With DFT-LDA, we obtain for Cd4HgS4Te in Imm2 (remark: doubtful: it includes the strain energy of another functional's geometry) a formation energy of -0.50 eV per atom.

With r2SCAN meta-GGA, we obtain for substitutional N on the F site in Sr5Pb3F in Fmmm, no. 69 (site fraction 1/4) a lattice constant a of 12.35 Å, a lattice constant b of 12.37 Å, a lattice constant c of 16.02 Å, a mean distance from the doped site to its 4 nearest neighbours of 2.363 Å and a change in volume per atom of 0.807 %.

With MS0, we obtain for substitutional Pb on the Sb site in Zr3Ti3GaSb2 in P-62m, no. 189 (site fraction 1/6) (remark: doubtful: it includes the strain energy of another functional's geometry) a substitution energy of 1.30 eV.

With r2SCAN meta-GGA, we obtain for the CrAs2 (110) surface in Cmc21, no. 36 (film 8.8 angstroms in thickness) a net magnetic moment of 0.82 μB per atom.

With TPSS, we obtain for Hf2Zr2CoRuSi4 in Cm, no. 8 a theoretical band gap of 0.00 eV.

With DFT (PBEsol), we obtain for the (100) surface of Y4CoAg in C2/c (4.1 Å film) a work function of 2.88 eV.

With HSE06 hybrid DFT, we obtain for substitutional Cl on the Te site in WC-type ZrTe (site fraction 1/18) a density of states within about 0.4 eV of the Fermi level of 0.275 states/eV per atom.

With HSE06 hybrid DFT, we obtain for the CoPt2O6 (10-10) surface in P-31m, no. 162 (film 13.2 angstroms in thickness) a net magnetic moment of 0.56 μB per atom.

With HSE06 hybrid DFT, we obtain for a (100) film of TaWAu (about 8 Å thick) a theoretical band gap of 0.00 eV.

Calculations on the Ga3BN3P (11-20) surface in P3m1, no. 156 (film 7.9 angstroms in thickness) with HISS yield a theoretical band gap of 2.37 eV.

Calculations on substitutional Mg on the Ca site in CaYS2 in R-3m, no. 166 (site fraction 1/7) with r2SCAN meta-GGA yield a substitution energy of 2.10 eV.

With GW (G0W0@r²SCAN), we obtain for a neutral V vacancy in Sr3VN3 in Cmcm (28-atom cell) (remark: doubtful) a theoretical widest gap near the Fermi level of 0.638 eV and a theoretical gap between filled and empty levels of 0.638 eV.

Calculations on a neutral vacant Al site (site 1 of 2) in ordered Ga0.5Al0.5Sb in C222, no. 21 (24 atoms per supercell, pure elements as reference) with WC (remark: doubtful: it includes the strain energy of another functional's geometry) yield a formation energy of 2.24 eV.

Calculations on Ti4W in P21/m with EAM (force field) (remark: without LO-TO splitting) yield a highest zone-center phonon frequency of 302 cm⁻¹.

With PET-OMat-S (machine-learned potential), we obtain for V5RhPt4 in P4/mmm an elastic constant C44 of 149.9 GPa, a Poisson's ratio (Hill average) of 0.271, a longitudinal speed of sound in a polycrystal of 5.412 km/s, a transverse speed of sound in a polycrystal of 3.032 km/s and an elastic Debye temperature of 415.4 K.

Calculations on substitutional Ag on the Ni site in Ti3NiGe2Si2 in Pm, no. 6 (site fraction 1/4) with DFT (PBEsol) yield a substitution energy of 1.37 eV.

With r2SCAN meta-GGA, we obtain for Mo substituting for Nb in ZrNbAlC in P63mc (1 in 8) a density of states within about 0.4 eV of the Fermi level of 0.354 states/eV per atom.

With r²SCAN+rVV10, we obtain for substitutional B on the O site (4-fold site) in Pb3O4 in Pbam, no. 55 (site fraction 1/16) (remark: doubtful: it relaxed to a cell whose proportions differ from the given one's by over 8%) a substitution energy of 6.21 eV.

With PET-MAD-S 1.6+D3(BJ) (machine-learned potential), we obtain for BeZnCuGaS4 in I-4, no. 82 a volume of 17.4 Å³ per atom.

Calculations on Cd4LaZn in Pmma with r2SCAN meta-GGA yield a lattice constant a of 7.973 Å, a lattice constant b of 4.501 Å, a lattice constant c of 7.745 Å, a density of 7.814 g/cm³, a mean distance to the nearest neighbour of 2.837 Å and a mean distance from Zn to its 9 nearest neighbours of 2.879 Å.

Calculations on NdTe3 in Cmcm, no. 63 with HLE17 yield a net magnetic moment of 0.83 μB per atom.

Calculations on substitutional Cd on the Ga site (8-fold site) in Ti4VGa3 in I4/mmm, no. 139 (site fraction 1/12) with r2SCAN meta-GGA yield a substitution energy of 1.68 eV.

Calculations on a two-dimensional structure of At2Br with HSE06 hybrid DFT (remark: doubtful: the cell may not be fully relaxed) yield a theoretical widest gap near the Fermi level of 2.273 eV and a theoretical gap between filled and empty levels of 2.273 eV.

In experiments on Ga2S3 (Cc), the formation enthalpy is -122.8 kcal/mol (298 K). Calculations on hexagonal Ga2S3 in P61, no. 169 with DFT-LDA (remark: doubtful: it includes the strain energy of another functional's geometry) yield a formation energy of -0.74 eV per atom.